Within DFT-r2SCAN, monoclinic In<sub>2</sub>Ga<sub>2</sub>P<sub>3</sub>Sb (space group #8) is found to have a calculated band-gap energy of 0.00 eV.
SrPbLa2CoTe2O12 (space group R3) (on the lattice of BaSrLa2CoTe2O12) was studied in DFT-PBEsol, where its calculated band-gap energy equals 0.29 eV.
K2Cd2STeSe (space group Cm) (+1.5% biaxial strain in the (001) plane, other dimensions held) was studied in PBE0, where its calculated band-gap energy equals 2.81 eV.
Within CAM-B3LYP, tetragonal SrCuSCl (space group #129) is found to have a calculated band-gap energy of 5.20 eV.
orthorhombic KAlO<sub>2</sub> (-0.8% (001) biaxial strain) was studied in DFT-r2SCAN, where its calculated band-gap energy equals 4.98 eV.
Within DFT (LDA), rhombohedral Ti<sub>4</sub>IrNi<sub>3</sub> (space group #166) (+1.6% (0001) biaxial strain) is found to have a calculated band-gap energy of 0.00 eV.
Within HSEsol, monoclinic Cu<sub>3</sub>Rh<sub>2</sub>PtNi<sub>2</sub> (space group #8) is found to have a calculated band-gap energy of 0.00 eV.
Within mBEEF, RuInO4 (space group P21/c) (+3% biaxial strain in the (001) plane) is found to have a calculated band-gap energy of 0.00 eV.
SnMg2F6 (space group P-62m) was studied in DFT-r2SCAN, where its calculated band-gap energy equals 4.37 eV.
tetragonal Rh<sub>4</sub>CuZnGa<sub>2</sub> (space group #123) was studied in DFT-HSE06, where its calculated band-gap energy equals 0.00 eV.
Within HSE12s, tetragonal CuAuLi<sub>8</sub> (space group #88) (-0.5% (001) biaxial strain) is found to have a calculated band-gap energy of 0.00 eV.
Within MN15, C9H4Cl3IO (space group P-1) (at 6 GPa) is found to have a calculated band-gap energy of 5.66 eV.
Within r²SCAN+D3(BJ), CO<sub>2</sub> phase III (-2.4% uniaxial deformation along [100]) is found to have a calculated band-gap energy of 7.22 eV.
Within DFT-r2SCAN, orthorhombic ZrSi (space group #65) (same cell size and shape as NbSi) is found to have a calculated band-gap energy of 0.00 eV. Measurements on unstrained ZrSi (phase not stated) find a band gap of 0 eV (metallic, no gap).
Within DFT-HSE06, monoclinic Zn<sub>3</sub>Cd<sub>5</sub>Se<sub>4</sub>Te<sub>4</sub> (space group #8) is found to have a calculated band-gap energy of 1.06 eV.
Within HSE06+D3, monoclinic HfSn<sub>2</sub>S<sub>4</sub>Se<sub>2</sub> (space group #12) is found to have a calculated band-gap energy of 1.28 eV.
Within r²SCANh, SrLaBiZrO6 (space group R3) is found to have a calculated band-gap energy of 4.53 eV.
Within HSE12s, Sr2Al2Te5 (space group P-3m1) (on the lattice of Ca2Al2Te5) is found to have a calculated band-gap energy of 1.04 eV.
trigonal Hf<sub>6</sub>N<sub>6</sub>TeS<sub>2</sub> (space group #162) was studied in DFT (LDA), where its calculated band-gap energy equals 0.44 eV.
Within rVV10, tetragonal CdTeMoO<sub>6</sub> (space group #113) (+1% uniaxial deformation along [110]) is found to have a calculated band-gap energy of 2.93 eV. When unstrained CdTeMoO6 (tetragonal, P-421m) is measured, the band gap is 3.59 eV.
Within DFT-HSE06, BaYAgSe3 (space group Cmcm) (-1% biaxial strain in the (001) plane) is found to have a calculated band-gap energy of 2.11 eV.
orthorhombic InB<sub>3</sub>N<sub>2</sub>As<sub>2</sub> (space group #25) was studied in EV93, where its calculated band-gap energy equals 0.15 eV.
tetragonal HfFe<sub>2</sub>B<sub>2</sub> (space group #139) (+1.5% (001) biaxial strain) was studied in DFT-PBEsol, where its calculated band-gap energy equals 0.00 eV.
rhombohedral Sn<sub>2</sub>HfGeO<sub>6</sub> (space group #146) was studied in DFT (LDA), where its calculated band-gap energy equals 2.04 eV.